1. the gas-phase ligand exchange SnCl2 + Al(C2H5)3 → Sn(C2H5)Cl + Al(C2H5)2Cl: CCSD(T)//ωB97X-D3(BJ) (remark: not checked against measurements) enthalpy of reaction at 298 K -27.9 kJ/mol
2. vapor-phase conversion of TiF$_{4}$ and SnCl$_{4}$ into TiClF$_{3}$ and SnCl$_{3}$F by exchange of ligands: r2SCAN-D4//ωB97X-D3(BJ) (remark: not checked against measurements) enthalpy of reaction at 298 K 54.4 kJ/mol
3. gas-phase abstraction W((CH3)3CN)2(N(CH3)2)2 + CH3 → W(CH3C(CH2)(CH3)N)((CH3)3CN)(N(CH3)2)2 + CH4: PBE0-D3(BJ)//ωB97X-D3(BJ) (remark: the same calculation in ωB97M-V missed its lab check on transition metals' reaction enthalpies) enthalpy of reaction at 298 K -11.4 kJ/mol
4. reaction of Ta(CH$_{3}$)$_{3}$Cl$_{2}$ with N$_{2}$H$_{4}$ to form Ta(NH$_{2}$NH)(CH$_{3}$)$_{2}$Cl$_{2}$ and CH$_{4}$ in the gas phase: PBE0-D3(BJ)//ωB97X-D3(BJ) (remark: the same calculation in ωB97M-V missed its lab check on transition metals' reaction enthalpies) enthalpy of reaction at 298 K -154.6 kJ/mol
5. VOCl$_{3}$ + SiHCl$_{3}$ → VO(SiCl$_{3}$)Cl$_{2}$ + HCl (silylation, gas phase): PW6B95-D3(BJ)//ωB97X-D3(BJ) (remark: not checked against measurements; a species has a lower, rearranged form) enthalpy of reaction at 298 K 101.6 kJ/mol
6. gas-phase abstraction Ti(CH3CH(CH3)O)4 + CH3 → Ti(CH3CH(CH2)O)(CH3CH(CH3)O)3 + CH4: ωB97M-V//ωB97X-D3(BJ) (remark: this method missed its lab check on transition metals' reaction enthalpies) enthalpy of reaction at 298 K -9.2 kJ/mol, ΔG$_{rxn}$ (100 °C, 1 bar) -9.1 kJ/mol, ΔG$_{rxn}$ (200 °C, 1 bar) -9.1 kJ/mol, ΔG$_{rxn}$ (300 °C, 1 bar) -9.1 kJ/mol, ΔG$_{rxn}$ (400 °C, 1 bar) -9.1 kJ/mol
7. the gas-phase ligand exchange Ti(CH3)3Cl + Al(CH3)3 → Ti(CH3)4 + Al(CH3)2Cl: r2SCAN-D4//ωB97X-D3(BJ) (remark: not checked against measurements) enthalpy of reaction at 298 K 32.2 kJ/mol
8. gas-phase WOF$_{4}$ + HN(CH$_{3}$)$_{2}$ ⟶ WO(N(CH$_{3}$)$_{2}$)F$_{3}$ + HF: CCSD(T)//ωB97X-D3(BJ) (remark: the same calculation in ωB97M-V missed its lab check on transition metals' reaction enthalpies) enthalpy of reaction at 298 K 12.4 kJ/mol